Crystal & Symmetry & System & Theory & Remark & Result \\
\hline
HfSi₂ & Cmcm, no. 63 & random distribution of Si on the Hf sublattice, concentration 18% on the hafnium sublattice, 5.9 per 100 sites overall & PBEsol & many defects may have changed form on relaxing & shortest Hf–Hf distance 3.39 Å; smallest separation between any hafnium atom and its nearest silicon neighbour 2.59 Å; shortest Si–Si distance 2.28 Å \\
HfN & Fm-3m, no. 225 & randomly distributed Hf vacancies, concentration 6% on the hafnium sublattice, 2.9 per 100 sites overall & PBEsol & - & shortest Hf–Hf distance 3.00 Å; smallest separation between any hafnium atom and its nearest nitrogen neighbour 2.10 Å; shortest N–N distance 2.98 Å \\